First-principles data

Calculations on 2H-molybdenum diselenide (space group P6$_{3}$/mmc, No. 194) with r²SCAN+rVV10 yield a modulus of elasticity in shear of 27 GPa and a Young modulus of 68 GPa.
With Boltzmann equation in PET-MAD, on a structure that the potential relaxed and DFT didn't, we obtain for Zn$_{3}$Al$_{2}$P$_{2}$S$_{3}$ (space group C2, No. 5) (temperature: 300, grain: 20) a direction-averaged κ$_{L}$ for 20 nm grains at room temperature from the phonon BTE with an MLIP of 2.09 W/mK.
With r²SCAN+U, we obtain for CuMg2V2O8 (space group P21/c) (remark: without scattering by spins) a κ$_{ph}$,a (300 K, r2SCAN+U BTE) of 7.07 W/mK, a b-axis κ$_{L}$ at room temperature from the phonon BTE with r2SCAN+U of 7.18 W/mK, a c-axis lattice thermal conductivity at room temperature from the Boltzmann transport equation with r2SCAN+U of 5.99 W/mK, a maximum directional κ$_{L}$ at room temperature from the r2SCAN+U phonon Boltzmann transport equation of 7.18 W/mK and a directionally averaged isotopically pure lattice thermal conductivity κ$_{lat}$ at room temperature from the Boltzmann transport equation with r²SCAN+U of 6.61 W/mK.
With r2SCAN, we obtain for CdAlBiTe (space group Pmn21) a crystallographic density D$_{x}$ of 5.90 g/cm^3, an energy relative to competing phases of -1 meV per atom and an E$_{coh}$ per atom of 2.59 eV/atom.
With strained cells' stresses (r²SCAN+rVV10), we obtain for CuBe$_{2}$GaTe$_{4}$ (space group I$\bar{4}$, No. 82) (temperature: 300, bands: hse06, carriers: holes, doping: 19) a P-wave modulus (AMSET input) of 106 GPa.
With r2SCAN, we obtain for Y$_{3}$Ge$_{6}$N$_{11}$ (space group P4bm, No. 100) a crystallographic density D$_{x}$ of 5.29 g/cm^3, an energy relative to competing phases of 34 meV per atom and an E$_{coh}$ per atom of 5.08 eV/atom.
With HSE06, we obtain for Sc4Ga4O11 (space group P1) a calculated E$_{g}$ (direct) of 3.00 eV.
With r²SCAN+U, we obtain for Bi2MgMnO6 (space group R3) a wavenumber of the lowest optical phonon at the Γ point of 80 cm-1.
With Boltzmann equation in r²SCAN, with Ca's mass set to 112.4, we obtain for CaAl2O4 (space group Fd-3m) (temperature: 300, mass of: Ca, mass: 112.4) a directionally averaged κ$_{L}$ at room temperature from the r2SCAN phonon BTE with one element's mass altered of 6.50 W/mK, a r2SCAN Boltzmann-transport lattice thermal conductivity κ$_{l}$ along the best-conducting direction at room temperature after mass substitution on one element of 6.50 W/mK, a lowest directional κ$_{L}$ at room temperature (r2SCAN, phonon BTE, mass of one element altered) of 6.50 W/mK, a lattice thermal conductivity anisotropy κ$_{max}$/κ$_{min}$ at room temperature with one element's mass changed (BTE, r2SCAN) of 1.00, a direction-averaged κ$_{L}$ at room temperature without isotope scattering (r2SCAN phonon BTE, modified atomic mass for one element) of 6.55 W/mK and a mean relative phonon linewidth at room temperature (BTE, r2SCAN, one element's mass changed) of 3.90 %.
Calculations on the (311) surface of In4SbS8 (space group F-43m) with r²SCAN+rVV10 yield a surface formation energy of 0.37 J m-2.
With r²SCAN+U with independent particles and r²SCAN+U's gap, we obtain for Ca$_{3}$Mo$_{2}$O$_{7}$ (space group Cc, No. 9) a polarization-dependent absorption edge shift of 0.14 eV, a high-frequency dielectric constant ε$_{∞}$ in the independent-particle approximation of 5.38 and an absorption coefficient at 589 nm of 5.15 per μm.
With r2SCAN, we obtain for BaSrZnWO$_{6}$ (space group F$\bar{4}$3m, No. 216) a volume per atom of 13.0 Å^3/atom.
With r²SCANh, we obtain for ilmenite-type magnesium metastannate (space group R$\bar{3}$, No. 148) a calculated E$_{g}$ (direct) of 4.69 eV, a crystallographic density D$_{x}$ of 5.67 g/cm^3 and an energy relative to competing phases of 11 meV per atom.
Calculations on tetragonal magnesium cobalt hydride with r2SCAN yield a volume per atom of 8.0 Å^3/atom.
Calculations on NaGeN (space group P6$_{3}$mc, No. 186) (gap: own, wavelength: 589, thickness: 500) with r²SCAN+rVV10 with independent particles and r²SCAN+rVV10's gap yield a polarization-dependent absorption edge shift of 0.41 eV, an absorption coefficient at 589 nm of 0.00 per μm, a theoretical maximum solar cell efficiency for a film 500 nm thick of 9.0 % and a high-frequency dielectric constant ε$_{∞}$ in the independent-particle approximation of 6.59.
Calculations on V$_{3}$SiN (space group Cmcm, No. 63) with r2SCAN yield a modulus of elasticity in shear of 120 GPa and a Young modulus of 308 GPa.
Calculations on A15 niobium-tin with r2SCAN yield an rms Fermi velocity of 2.59 10⁵ m/s, a plasma energy along the a direction of 3.55 eV, an ω$_{p}$,b of 3.55 eV and a plasma frequency along the c axis of 3.55 eV.
With r2SCAN, we obtain for BiRe$_{2}$O$_{6}$ (space group C2/c, No. 15) a compression modulus of 163 GPa.
Calculations on GaSiO$_{3}$ (space group P4$_{3}$2$_{1}$2, No. 96) with r²SCAN with the gap of HSE06, with independent particles yield a maximum principal long-wavelength index of refraction of 1.78 and a Wemple–DiDomenico oscillator energy of 9.1 eV.
With Boltzmann equation in PET-MAD, on a structure that the potential relaxed and DFT didn't, we obtain for MgSn$_{2}$O$_{3}$ (space group Pnma, No. 62) (temperature: 300) an average phonon thermal conductivity at room temperature from Boltzmann transport with an ML potential of 3.60 W/mK, a κ$_{L}$ along the highest-κ$_{L}$ direction (BTE, MLIP, 300 K) of 5.05 W/mK, a lattice thermal conductivity along the least conductive direction at room temperature (BTE, machine-learned potential) of 2.63 W/mK, a κ$_{L}$,max/κ$_{L}$,min at room temperature (MLIP, BTE) of 1.92, an orientation-averaged phonon thermal conductivity at room temperature excluding phonon-isotope scattering (BTE with MLIP force constants) of 3.65 W/mK and an average phonon broadening relative to mode frequency at room temperature from the BTE with a machine-learning force field of 2.91 %.
With Meep, on r²SCAN with the gap of HSE06, we obtain for ZrSn4O10 (space group P-1) a flat-lens zone efficiency at λ = 633 nm of 24.7 %.
With r2SCAN, we obtain for SrPo (space group Fm-3m) a calculated E$_{g}$ (direct) of 2.32 eV.
Calculations on AgInTeSe (space group I2$_{1}$2$_{1}$2$_{1}$, No. 24) with strained cells' stresses (r²SCAN+rVV10) yield a P-wave modulus (AMSET input) of 65 GPa.
With derived from AMSET without the carriers' screening of phonons (r²SCAN's bands fitted to HSE06's, with spin-orbit coupling), and from the phonons' Boltzmann equation (r²SCAN), we obtain for BiGa$_{2}$S$_{4}$ (space group P4/nnc, No. 126) a figure of merit zT at 600 K and optimal electron doping, with κ$_{l}$ scaled from its 300 K value of 0.0298.